Computed values

| formula | system | method | remark | result |
|---|---|---|---|---|
| bond-breaking step MoF5* → MoF4* + F* on aluminum-precovered molybdenum (110), 14.3 Al nm⁻² | surface cell area 1.12 nm² | harmonic transition-state theory on RPBE//rev-vdW-DF2 | an adsorbed state may be short-lived; it may split as it lands; may be too fast, as any rise to the separated fragments isn't counted | lg(k_fwd/s⁻¹) at 200 °C 13.0; lg(k_fwd/s⁻¹) at 300 °C 12.9; lg(k_fwd/s⁻¹) at 400 °C 12.9 |
| the reaction cyclo[CH(O)CHCHCHCHCH]* → cyclo[CCHCHCH(O)CHCH]* + H* on Ir(100) | - | harmonic transition-state theory on rev-vdW-DF2 | this method missed its lab check on barriers | lg(k_fwd/s⁻¹) at 200 °C 7.1; lg(k_fwd/s⁻¹) at 300 °C 8.0; lg(k_fwd/s⁻¹) at 400 °C 8.7; log10 of the reverse rate coefficient in s⁻¹ per surface site at 300 °C, for unit coverages of the reacting species 7.2 |
| reaction Ru(C2H5)Cp(CO)2* → Ru(C2H5)(CO)2* + (Cp)* on Ru(10-15) precovered with 8.9 CO per nm² | surface cell area 1.69 nm² | harmonic transition-state theory on RPBE//rev-vdW-DF2 | the barrier may be far too high, as the path may not begin at the reactant's lowest pose; DFT didn't follow the whole path; may be too fast, as any rise to the separated fragments isn't counted; the reactant is unbound in this method, so this means little | lg(k_fwd/s⁻¹) at 200 °C -7.2; lg(k_fwd/s⁻¹) at 300 °C -3.6; lg(k_fwd/s⁻¹) at 400 °C -1.1 |
| surface reaction CH3OH(ads) → CH2OH(ads) + H(ads) on Cp-covered Rh(211) (1.7 Cp nm⁻²) | surface cell area 1.78 nm² | harmonic transition-state theory on optB88-vdW//rev-vdW-DF2 | the same calculation in rev-vdW-DF2 missed its lab check on clean surfaces' barriers; the search may have missed a lower arrangement of the layer | lg(k_fwd/s⁻¹) at 200 °C 7.0; lg(k_fwd/s⁻¹) at 300 °C 7.8; lg(k_fwd/s⁻¹) at 400 °C 8.5; log10 of the reverse rate coefficient in s⁻¹ per surface site at 300 °C, for unit coverages of the reacting species 4.6 |
| reaction Ru(CO)* → Ru* + CO* on Al-terminated RuAl(100) precovered with 16.7 O per nm² | surface cell area 1.07 nm² | harmonic transition-state theory on rev-vdW-DF2 | this method missed its lab check on clean surfaces' barriers; the surface itself rearranges; the layer rearranges into a lower form than its reference; the layer has a lower arrangement that the search missed; counts from the reactant's rearranged layer; the top may be too high, as its layer is in a higher form than the reactant's; only an estimate, as no saddle converged; may be too fast, as any rise to the separated fragments isn't counted | lg(k_fwd/s⁻¹) at 200 °C -3.6; lg(k_fwd/s⁻¹) at 300 °C -0.7; lg(k_fwd/s⁻¹) at 400 °C 1.3 |